1. RuAl(110) (clean surface), surface Ru atom (bonded to H, 6 Al and 4 Ru, and to Si of the adsorbate; 0.1 Å above the adsorbate-free surface's top heavy atom; one of 2 alike) beside reacted SiH2(NMe2)2 (split into C4H12N2Si (on Al and Ru) and 2 × H (on Ru)), adsorption density 1.00 nm⁻²: r²SCAN ΔSCF on r²SCAN+rVV10 geometries (remark: its lab check passed, but had no case like this; its calibration, in a metal, may not carry over; other products may be lower) core-level Ru 3d5/2 binding energy (from the Fermi level, calibrated to one measured line) 278.91 eV
2. clean (0001) surface of ruthenium, surface Ru atom (bonded to 9 Ru, and to Cl of the adsorbate; level with the adsorbate-free surface's top heavy atom; one of 8 alike) beside reacted MoOCl4 (split into ClMoO (on Ru) and 3 × Cl (on Ru)), adsorption density 0.99 nm⁻²: r²SCAN ΔSCF on r²SCAN+rVV10 geometries (remark: its lab check passed, but had no case like this; other products may be lower) core-level Ru 3d5/2 binding energy (from the Fermi level, calibrated to one measured line) 279.68 eV, core-level Ru 3d5/2 binding-energy shift (relative to the substrate's own line) -0.32 eV, initial-state part of the Ru 3d5/2 shift (relative to the substrate's own line) -0.26 eV, final-state (screening) part of the Ru 3d5/2 shift (relative to the substrate's own line) -0.06 eV